DFT results

With r2SCAN meta-GGA, we obtain for a Zn atom (bonded to 4 O at 1.89 to 2.06 Å) in amorphous InGaZnO4 (cooled at 3 K/ps) (defect-free, quenched sample 7) (remark: such values missed their lab check; a learned potential made the glass; the sign means little, as η is near 1) a ⁶⁷Zn quadrupole coupling constant (C_Q) of -21.5 MHz and an EFG asymmetry parameter η of 0.98.